Calculations on Al₃Fe₄Ta (110) in P4/mmm, tetragonal (4.1-Å-thick slab) with PBEsol yield an electronic DOS in a window of about ±0.2 eV centered on the Fermi energy of 1.018 states/eV per atom and a maximum local spin moment of 2.098 μB.